DFT results

PBEsol gives trigonal CoCrSi (P3m1, No. 156) a density of 7.14 g/cm3 and a density of states at the Fermi level of 0.26 per eV per atom.
r²SCAN gives LaAuSn (P63/mmc) a bulk modulus B0 of 74 GPa.